At the GGA-PBEsol level, Sc6AlN7 (R-3, #148) (remark: without LO-TO splitting) shows a highest zone-center phonon of 615 cm-1.
At the GGA-PBEsol level, RhAl (P4/mmm, #123) shows a resistivity times mean free path, ρλ (in the basal plane) of 17.08 10⁻¹⁶ Ω m² and a resistivity times mean free path, ρλ (along c) of 16.90 10⁻¹⁶ Ω m².
At the GGA-PBEsol level, SrAu5 (F-43m, #216) shows a resistivity at 300 K of 25.4 μΩ cm.
According to AM05, Rb2CsKAg4Te4 (C2/m, #12) (remark: doubtful: it includes the strain energy of another functional's geometry) has a formation energy of -0.60 eV/atom.